Within DFT-r2SCAN, the (101̄4) surface plane of rhombohedral LaCuO₃ is found to have a surface formation energy of 1.20 J/m2.
orthorhombic ReAsSe (space group No. 31) was studied in r2SCAN+rVV10, where its compression modulus equals 158 GPa.
Within DFT-r2SCAN, tetragonal Si₄₁C₃₉ (space group No. 81) is found to have a compression modulus of 221 GPa.
Within r2SCAN, from the optical spectrum, Ba3GaBi3PF2 (space group Pma2) is found to have a Drude plasma frequency of 3.66 eV.
YSc2Al9 (space group P-3m1) was studied in DFT-r2SCAN, where its ρ equals 3.29 g/cm³, its energy above the convex hull of competing phases equals 21 meV per atom, its cohesive energy (E_coh) equals 4.17 eV per atom and its DOS at EF equals 0.32 per eV per atom.
Within DFT-r2SCAN, tetragonal ZnAl₂C₂ (space group No. 122) is found to have an enthalpy of formation of 0.19 eV per atom.
Within revTPSS, Zr2Ru3SbAs (space group R3m) is found to have a ρ of 9.33 g/cm³.
Within DFT-r2SCAN, the (100) surface plane of orthorhombic caesium phosphate (space group No. 62) is found to have a surface formation energy of 0.20 J/m2.
Within DFT-HSE06, cubic PbTe₂ (space group No. 205) (remark: without spin-orbit coupling) is found to have a calculated Eg of 0.65 eV.
orthorhombic W₂Tc₅Ge₂ (space group No. 63) was studied in DFT-r2SCAN, where its shear modulus equals 110 GPa and its modulus of elasticity in tension equals 291 GPa.
hexagonal Na₂In₃Ge₃ (space group No. 185) was studied in DFT-r2SCAN, where its root mean square Fermi velocity equals 5.32 10⁵ m/s, its a-axis plasma frequency equals 2.75 eV, its Drude plasma frequency for E ∥ b equals 2.75 eV and its c-axis plasma frequency equals 3.27 eV.
chalcopyrite copper gallium disulfide (space group No. 122) (bands: hse06, direction: fastest, kelvin: 300, field: 100, length: 50) was studied in ensemble Monte Carlo (on r2SCAN's valleys corrected by HSE06), where its electron peak velocity v_peak equals 1.75 10⁷ cm/s, its electric field to reach 90% of the maximum electron drift velocity equals 27 kV/cm, its field E_peak of maximum electron drift velocity equals 39 kV/cm, its electron velocity roll-off from the peak field Ep to 2E_p equals 30 %, its electron drift velocity vd at E = 100 kV/cm equals 0.99 10⁷ cm/s and its average electron energy at 100 kV/cm equals 0.636 eV.
Within r2SCAN+rVV10, tetragonal SiAs₄S₄ (space group No. 82) is found to have a calculated Eg of 1.42 eV.
cubic LiNiAl₂ (space group No. 225) was studied in r2SCAN+rVV10, where its ρ equals 4.02 g/cm³, its energy above the convex hull of competing phases equals -17 meV per atom, its cohesive energy (E_coh) equals 3.98 eV per atom and its DOS at EF equals 0.24 per eV per atom.
Within DFT-r2SCAN, the (001) surface plane of tetragonal CdZn₂Ge₃As₂P₄ (space group No. 122) (remark: may be polar) is found to have a surface formation energy of 0.91 J/m2.
Within DFT-r2SCAN, cubic Al₄TeS₈ (space group No. 216) is found to have a V/N of 20.5 Å³ per atom.
Within DFT-HSE06, Mn3TaO8 (space group Cmmm) is found to have an enthalpy of formation of -2.05 eV per atom.
Within DFT-r2SCAN, tetragonal Sc₂IrO₆ (space group No. 136) is found to have a magnetic moment of 0.00 μB/atom.
Within DFT-r2SCAN, tetragonal Zr₃GeO₈ (space group No. 121) is found to have an enthalpy of formation of -3.27 eV per atom.
Within r2SCAN+rVV10, cubic Zn₄Te₃Se (space group No. 215) is found to have an enthalpy of formation of -0.59 eV per atom.
tetragonal MgGa₂SiP₄ (space group No. 121) (temperature: 300) was studied in r2SCAN+rVV10, where its lattice thermal conductivity κL in the c direction at room temperature from the phonon BTE with the r2SCAN functional equals 27.20 W m-1 K-1.
orthorhombic Lu₂MoCo₂ (space group No. 71) was studied in DFT-r2SCAN, where its shear modulus equals 46 GPa and its modulus of elasticity in tension equals 122 GPa.
monoclinic As₂TeS₂ (space group No. 14) was studied in r2SCAN+rVV10, where its energy above the convex hull of competing phases equals 9 meV per atom.
The (120) surface of Cu2MgSiSe4 (space group Pmn21) was studied in DFT-r2SCAN, where its surface formation energy equals 0.26 J/m2.